When ordered AlP0.4As0.2Sb0.4 (space group I-4m2) is calculated with DFT-r2SCAN (remark: without LO-TO splitting), the highest-frequency Γ mode without LO–TO splitting is 425 cm-1. We ran vdW-DF3-opt2 on HfPt2S3Se3 (space group Cm) and found that its electron band mass is 0.40 m₀. When ordered In0.2Al0.8P (space group Imm2) is calculated with GFN1-xTB (tight binding), the lowest q = 0 optical phonon frequency ν_opt (minus sign if imaginary) is 62.14 cm-1. When InGa2BAs3P (space group Cm) is calculated with DFT-PBEsol, the mean atomic volume is 20.8 Å³ per atom.